We ran DFT (PBE) on Mg₆MnVS₈ (Fm3̄m) and found that its E_form is -1.2 eV/atom. When IrZn (P63/mmc) is calculated with r2SCAN meta-GGA, the E_form is -0.2 eV/atom. We ran vdW-DF-cx on PbFCl-type CaIF and found that its E_form is -2.9 eV/atom. We ran r2SCAN+rVV10 on rock-salt ScN (Fm-3m) and found that its E_form is -2.3 eV/atom. Experiment gives it a formation enthalpy of -68 kcal/mol, or -1.47 eV/atom (298 K). We ran r2SCAN+D4 on (C₄H₄N₂)(CNBr)₂ (C2/m) and found that its E_form is 0.2 eV/atom. We ran r2SCAN meta-GGA on CoICl (I212121) and found that its E_form is -0.6 eV/atom. We ran r2SCAN meta-GGA on Ti₂TaO₆ (P4₂/mnm) and found that its E_form is -3.2 eV/atom. When Cs₂CuBSe₃ (C2/c) is calculated with DFT (PBE), the E_form is -0.7 eV/atom. When KMg₄BiSb₂ (R3̄m) is calculated with r2SCAN+rVV10, the E_form is -0.5 eV/atom. We ran r2SCAN meta-GGA on Cs3Pd6Te2Se6 (Amm2) and found that its E_form is -0.7 eV/atom. When Hf₂TiI₆ (R3̄m) is calculated with r2SCAN+rVV10, the E_form is -0.8 eV/atom. When stannite Cu₂HgGeTe₄ (I4̄2m) is calculated with r2SCAN meta-GGA, the E_form is -0.1 eV/atom. When LaTa₂ (Fd3̄m) is calculated with DFT (PBE), the E_form is 0.3 eV/atom. When lead diiodide (Fm3̄m) is calculated with DFT (PBE), the E_form is -0.6 eV/atom. In the lab, PbI2 (P-3m1) shows a formation enthalpy of -175.48 kJ/mol, or -0.60624 eV/atom (298 K). We ran r2SCAN meta-GGA on Mn₃FeS₄ (I4̄2m) and found that its E_form is -1.0 eV/atom. We ran HSE06 hybrid DFT on BiGaTeO₆ (P312) and found that its E_form is -1.3 eV/atom.